{"compound": "CoI2O8", "space_group": "Ama2, #40", "method": "r2SCAN+U", "density [g/cm³]": 4.88, "energy above competing phases [meV/atom]": 197}
{"compound": "ReTi5O12", "space_group": "P2/c, #13", "method": "r2SCAN+U", "density [g/cm³]": 4.89, "energy above competing phases [meV/atom]": 63}
{"compound": "CoMnO5B", "space_group": "P21/c, #14", "method": "r2SCAN+U", "density [g/cm³]": 5.04, "energy above competing phases [meV/atom]": 54}
{"compound": "Cu4MnTiO6", "space_group": "Cm", "method": "r2SCAN+U", "density [g/cm³]": 5.32, "energy above competing phases [meV/atom]": 27}
{"compound": "indium(II) selenide", "space_group": "P63/m, #176", "method": "r2SCAN+rVV10", "density [g/cm³]": 4.34, "cohesive energy [eV/atom]": 3.27, "experiment": "InSe (phase not stated): density 5.55 g/cm³"}
{"compound": "Bi2GaZr5", "space_group": "I4/mcm, #140", "method": "r2SCAN+rVV10", "density [g/cm³]": 8.92, "energy above competing phases [meV/atom]": -15, "cohesive energy [eV/atom]": 5.35, "states at Fermi level [per eV per atom]": 0.52}
{"compound": "WRe3C4", "space_group": "P-6m2", "method": "r²SCAN", "density [g/cm³]": 16.28, "cohesive energy [eV/atom]": 7.54, "states at Fermi level [per eV per atom]": 0.31}
{"compound": "Ti6Ge", "space_group": "P-6m2, #187", "method": "r²SCAN", "density [g/cm³]": 5.17, "energy above competing phases [meV/atom]": 36, "cohesive energy [eV/atom]": 4.82, "states at Fermi level [per eV per atom]": 0.48}
{"compound": "AgAu7Ir4W4Se24", "space_group": "P21/m", "system": "no spin", "method": "r2SCAN+rVV10", "density [g/cm³]": 9.34, "cohesive energy [eV/atom]": 4.24, "states at Fermi level [per eV per atom]": 0.055}
{"compound": "BaCoGaN2", "space_group": "P-1", "method": "r²SCAN", "density [g/cm³]": 5.59, "energy above competing phases [meV/atom]": 273, "cohesive energy [eV/atom]": 4.16, "states at Fermi level [per eV per atom]": 0.20}
{"compound": "NbMg", "space_group": "P-1, #2", "method": "r²SCAN", "density [g/cm³]": 4.79, "energy above competing phases [meV/atom]": 28, "cohesive energy [eV/atom]": 4.04, "states at Fermi level [per eV per atom]": 0.83}
{"compound": "AlCoMg", "space_group": "Imma, #74", "method": "PBEsol", "density [g/cm³]": 4.22, "states at Fermi level [per eV per atom]": 0.76}